DFT results

Task: estimate the LAK + Boltzmann transport with a constant mean free path result for YGa6 (space group P4/nbm) (r2SCAN structure) (remark: not checked against measurements).
Answer: transverse orbital magnetoresistance Δρ/ρ (averaged over three axes, with field times mean free path at 100 T nm) 3.7 %, transverse orbital magnetoresistance Δρ/ρ (averaged over three axes, with field times mean free path at 1000 T nm) 100 %, longitudinal orbital magnetoresistance Δρ/ρ (averaged over three axes, with field times mean free path at 100 T nm) 0.55 % and longitudinal orbital magnetoresistance Δρ/ρ (averaged over three axes, with field times mean free path at 1000 T nm) 5.8 %

Q: What does rev-vdW-DF2 give for Ti3O (space group P-31c) (remark: not checked against measurements)?
A: The energy of formation is -1.5 eV per atom.

Task: estimate the rev-vdW-DF2 result for the reaction Ru(Me-amd)2* + O* → Ru(Me-amd)* + CH3NC(CH3)(O)NCH3* on Ru(0001) (Me-amd: N,N'-dimethylacetamidinate) (remark: this method missed its lab check; the saddle is only one stage's, and another may be higher; the barrier may be too low, as DFT didn't follow the whole path; DFT didn't follow the whole path).
Answer: activation barrier from the separately adsorbed reactants 2.33 eV

Q: What does ωB97M-V//ωB97X-D3(BJ) give for gaseous WS (name: tungsten monosulfide) (remark: a ground state's spin is unsure)?
A: The electronic energy of the quintet relative to the triplet is 0.23 eV.

Task: estimate the ωB97M-V//ωB97X-D3(BJ) result for the gas-phase dissociation EtSH → CH2SH + CH3 (parent molecule: ethanethiol) (remark: not checked against measurements).
Answer: bond dissociation energy at 0 K 3.55 eV

Q: What does rev-vdW-DF2 give for CHCC adspecies on the Si-terminated (011) surface of PtSi (cell axes b < a < c) (remark: this method missed its lab check)?
A: The formation energy (against CH4(g) and H2(g)) is 5.53 eV.

Task: estimate the LAK on r2SCAN geometries result for a Zn atom (neighbours O at 1.80, 1.92 and 2.01 Å; nearest metal Ga at 3.08 Å; 2.19 Å from the defect) at an O vacancy holding one H (charge 0; as H on metal; the missing O was bonded to 2 In and 1 Ga; nearest metals In at 2.0 Å, Zn at 2.2 Å, Zn at 2.6 Å, Zn at 2.7 Å and Ga at 2.9 Å) in InGaZnO4 quenched into the amorphous state at 270 K ps⁻¹ (remark: a learned potential made the glass; it may ionize in a larger cell).
Answer: net s spin on the atom (in its PAW sphere) -0.002 electrons, net p spin on the atom (in its PAW sphere) 0.003 electrons and net d spin on the atom (in its PAW sphere) 0.009 electrons

Task: estimate the r2SCAN+rVV10 result for the ligand transfer F* + AlCl(CH3)2 → Cl* + AlF(CH3)2, which hands Cl to a top Al atom (originally bonded to 3 O and 3 F) on fluorinated α-Al2O3(0001) with 15.3 F/nm² (1.37 nm² cell).
Answer: Cl-Al distance at the transition state (a bond that the reaction forms) 2.21 Å, Al-F distance at the transition state (a bond that the reaction forms) 1.99 Å, Al-Cl distance at the transition state (a bond that the reaction breaks) 2.38 Å, F-Al distance at the transition state (a bond that the reaction breaks) 1.74 Å and lower bound on the transition state's imaginary frequency 61 cm-1

Task: estimate the r2SCAN on r2SCAN+rVV10 geometries result for an O atom (bonded to Ru, and to 2 Rh of the surface; one of 2 alike) of intact adsorbed RuO4 on uncovered (111) face of rhodium (coverage 1.01 per nm²) (remark: partly dissociated, with a bond stretched by over 18%; at best metastable, as a reacted form is lower).
Answer: Bader charge of O (ground state) -0.80 e, Bader charge of O (with the core hole, counting its charge) -0.64 e and adsorbate's gain of Bader electrons with the core hole (which overstates the charge transfer) 0.88

Q: What does r²SCAN give for Mg interstitial migration in hafnium(IV) oxide (HfO2) (space group Pca2_1) (path: the lowest for long-range travel along one line, charge +2) (remark: not checked against measurements)?
A: The lowest principal value of the saddle's elastic dipole less the ground state's orientation average (positive if it expands the crystal) is -15.4 eV, the middle principal value of the saddle's elastic dipole less the ground state's orientation average (positive if it expands the crystal) is -3.1 eV and the highest principal value of the saddle's elastic dipole less the ground state's orientation average (positive if it expands the crystal) is 11.1 eV.

Task: estimate the ωB97M-V//ωB97X-D3(BJ) result for bond scission in a free C2F5CH2OH molecule to form CF3CF2CH2 and OH (parent molecule: 2,2,3,3,3-pentafluoro-1-propanol) (remark: not checked against measurements).
Answer: bond dissociation energy at 0 K 4.00 eV

Q: What does r2SCAN-D4/SMD//B3LYP-D4 give for the Y-O bond-breaking step in wet etching of Y2O3 (modeled by the YCl2(H2O)-OY(OH)2(H2O) cluster) by liquid water (3 further explicit waters, in pure water, hydrolysis) (remark: this method missed its lab check; the change with temperature is unreliable; the metal has fewer neighbors than in many solids, so may react far more easily than its film; the metal may hold too few waters; ωB97M-V's barriers on metals are below measured ones; forms with a further bridge, which can be much lower, were left out)?
A: The log10 of the Eyring rate per bond in s⁻¹ (80 °C, in pure water) is 7.9 and the log10 of the Eyring rate per bond in s⁻¹ (160 °C, in pure water) is 9.0.